{"compound": "C11H17NO3", "space_group": "No. 1", "system": "-1.5% [001] uniaxial strain", "method": "r2SCAN+D3(BJ)", "remark": "doubtful", "electron band mass [m0]": 4.79}
{"compound": "Pt3Cu2", "space_group": "No. 166", "method": "PET-OMAD-S (machine-learned potential)", "heat of formation [eV atom⁻¹]": -0.13}
{"compound": "LaCoH5", "space_group": "No. 71", "system": "4 GPa", "method": "DFT-r2SCAN", "V/N [Å³/atom]": 8.4}
{"compound": "C4H5N3Se", "space_group": "No. 2", "method": "r2SCAN+D3(BJ)", "lowest zone-centre optic mode frequency (negative when imaginary) [cm-1]": 29.50}
{"compound": "C7H4Br2O", "space_group": "No. 11", "system": "(010) plane strained biaxially by +3%", "method": "DD-RSH-CAM", "calculated bandgap [eV]": 4.23}
{"compound": "Ru3GaGe2", "space_group": "No. 194", "method": "PET-OMAD-S (machine-learned potential)", "V/N [Å³/atom]": 16.3}
{"compound": "YScO3", "space_group": "Pnma", "system": "-3% uniaxial strain along [001], other dimensions held", "method": "DFT-r2SCAN", "energy at which optical absorption first reaches 10 per micrometre [eV]": 5.506, "R at 589 nm [%]": 12.94, "refractive index at a wavelength of 589 nm": 2.123, "extinction coefficient k at 589 nm": 0.000, "refractive index at a wavelength of 193 nm": 2.883, "extinction coefficient k at 193 nm": 0.855}
{"compound": "UNiSn2", "space_group": "No. 129", "method": "PET-OMat-S (machine-learned potential)", "remark": "not the ground state", "lowest zone-centre optic mode frequency (negative when imaginary) [cm-1]": 44.48}
{"compound": "Y3C", "space_group": "No. 166", "method": "rVV10", "remark": "doubtful: it includes the strain energy of another functional's geometry", "heat of formation [eV atom⁻¹]": -0.19}
{"compound": "Sr2LiAuIn4", "space_group": "No. 38", "method": "DFT-HSE06", "calculated bandgap [eV]": 0.00}
{"compound": "Hf2RuIr", "space_group": "No. 225", "method": "MACE-MPA-0 (machine-learned potential)", "V/N [Å³/atom]": 17.4}
{"compound": "InCoF6", "space_group": "No. 148", "method": "DFT-r2SCAN", "V/N [Å³/atom]": 12.9}
{"compound": "Hg3SnSe3Te", "space_group": "No. 38", "method": "N12", "heat of formation [eV atom⁻¹]": -0.11}
{"compound": "CuAgCrO4", "space_group": "I-4", "method": "PET-MAD-S 1.6 (machine-learned potential)", "G_H [GPa]": 9.18, "modulus of elasticity (Hill average) [GPa]": 26.30, "elastic constant C11 [GPa]": 84.58, "elastic constant C12 [GPa]": 55.07, "elastic constant C13 [GPa]": 62.45, "elastic constant C33 [GPa]": 63.65}
{"compound": "SnBrI", "space_group": "No. 62", "system": "cell parameters taken from SnClI", "method": "r2SCAN+rVV10", "calculated bandgap [eV]": 2.37}
{"compound": "In2B2PAs3", "space_group": "No. 8", "system": "(010) plane strained biaxially by -1.5%", "method": "DFT-r2SCAN", "a-axis lattice constant [Å]": 13.52, "b lattice parameter [Å]": 3.797, "lattice parameter c [Å]": 6.653, "mass per unit volume [g/cm^3]": 5.448, "mean nearest-neighbour (NN) spacing [Å]": 2.196, "smallest first-neighbour distance of indium [Å]": 2.494}
{"compound": "Lu", "space_group": "No. 194", "system": "ε = +1.5% along [11-20], all other strain components zero", "method": "DFT-HSE06", "remark": "without LO-TO splitting", "highest phonon wavenumber at q = 0 (without LO–TO splitting) [cm-1]": 123}
{"compound": "MnIr4CuCd2", "space_group": "No. 123", "method": "DFT-r2SCAN", "mean nearest-neighbour (NN) spacing [Å]": 2.772, "a-axis lattice constant [Å]": 3.923, "lattice parameter c [Å]": 15.77, "Cd-site bond length averaged over the 8 nearest neighbours [Å]": 2.776}
{"compound": "Sr2Cu3O5", "space_group": "No. 71", "system": "(001) plane strained biaxially by -2.25%", "method": "DFT-PBEsol", "remark": "doubtful", "strain energy E_s [meV/atom]": 8.684}
{"compound": "ErPSe4", "space_group": "No. 141", "method": "DFT-PBEsol", "magnetic moment [μB/atom]": 0.48}
{"compound": "Mn3IrRhTe8", "space_group": "No. 8", "system": "4 GPa", "method": "DFT-PBEsol", "D(E) averaged from about 0.4 eV below to about 0.4 eV above E_F [states/eV per atom]": 0.658, "spin polarisation near the Fermi level [%]": -5.92, "highest spin moment of any atom [μB]": 3.144}
{"compound": "RuWO5", "space_group": "Amm2", "system": "+1.5% biaxial strain in the (100) plane", "method": "DFT-r2SCAN", "a-axis lattice constant [Å]": 3.730, "b lattice parameter [Å]": 3.978, "lattice parameter c [Å]": 12.54, "mass per unit volume [g/cm^3]": 6.512, "mean nearest-neighbour (NN) spacing [Å]": 1.893, "smallest first-neighbour distance of ruthenium [Å]": 1.865}
{"compound": "Ru3Pt2Ag", "space_group": "No. 8", "system": "(001) plane strained biaxially by +1%", "method": "DFT-r2SCAN", "a-axis lattice constant [Å]": 14.50, "b lattice parameter [Å]": 2.752, "lattice parameter c [Å]": 4.765, "mass per unit volume [g/cm^3]": 14.87, "mean nearest-neighbour (NN) spacing [Å]": 2.648, "smallest first-neighbour distance of platinum [Å]": 2.618}
{"compound": "Hf5Se9Te", "space_group": "No. 156", "system": "(0001) plane strained biaxially by -2%", "method": "HSE06+D3(BJ)", "D(E) averaged from about 0.4 eV below to about 0.4 eV above E_F [states/eV per atom]": 0.121}